Simulation summary

[r2SCAN meta-GGA] Ba3SrPa2O9 [#5]: theoretical direct band gap = 3.73 eV, theoretical fundamental gap including spin–orbit effects = 3.30 eV
[HSE06 hybrid DFT] Co2S3 [#167]: theoretical direct band gap = 0.96 eV, theoretical fundamental gap including spin–orbit effects = 0.77 eV, theoretical direct band gap with SOC = 0.95 eV
[HSE06 hybrid DFT] elpasolite Cs2NaScF6 [Fm-3m]: theoretical direct band gap = 9.46 eV, theoretical fundamental gap including spin–orbit effects = 9.38 eV
[r2SCAN meta-GGA] Am2BN2I [P21/m]: theoretical direct band gap = 0.42 eV, theoretical fundamental gap including spin–orbit effects = 0.05 eV
[HSE06 hybrid DFT] KC2O2N5 [#2]: theoretical direct band gap = 3.50 eV, theoretical fundamental gap including spin–orbit effects = 3.43 eV
[HSE06 hybrid DFT] SrCaTi2O6 [#26]: theoretical direct band gap = 3.93 eV, theoretical fundamental gap including spin–orbit effects = 3.87 eV
[HSE06 hybrid DFT] KLiIrBr6 [#163]: theoretical direct band gap = 1.04 eV
[HSE06 hybrid DFT] Pb4ScTa3O13 [#160]: theoretical direct band gap = 3.20 eV, theoretical fundamental gap including spin–orbit effects = 2.57 eV, theoretical direct band gap with SOC = 3.07 eV
[HSE06 hybrid DFT] NaAg(BF4)2 [#148]: theoretical direct band gap = 6.14 eV, theoretical fundamental gap including spin–orbit effects = 6.00 eV, theoretical direct band gap with SOC = 6.00 eV
[HSE06 hybrid DFT] Cs2ThI5Cl [#107]: theoretical direct band gap = 3.79 eV, theoretical fundamental gap including spin–orbit effects = 3.53 eV, theoretical direct band gap with SOC = 3.53 eV
[HSE06 hybrid DFT] C26H20N2 [#5]: theoretical direct band gap = 2.53 eV, theoretical fundamental gap including spin–orbit effects = 2.53 eV
[HSE06 hybrid DFT] CsK3Zn2H8 [#164]: theoretical direct band gap = 3.81 eV, theoretical fundamental gap including spin–orbit effects = 3.81 eV
[HSE06 hybrid DFT] CuCrSnSe4 [#74]: theoretical direct band gap = 0.56 eV, theoretical fundamental gap including spin–orbit effects = 0.50 eV [experiment: CuCrSnSe4 (cubic, Fd-3m): band gap = 0.5 eV]
[HSE06 hybrid DFT] C13H15ClO [P-1]: theoretical direct band gap = 3.52 eV, theoretical fundamental gap including spin–orbit effects = 3.51 eV
[HSE06 hybrid DFT] C20H17ClN2O4 [#1]: theoretical direct band gap = 4.17 eV, theoretical fundamental gap including spin–orbit effects = 4.12 eV
[HSE06 hybrid DFT] Tl3TbY2Te6 [C2/m] (remark: 4f levels left out): theoretical direct band gap = 1.66 eV, theoretical fundamental gap including spin–orbit effects = 0.87 eV, theoretical direct band gap with SOC = 1.43 eV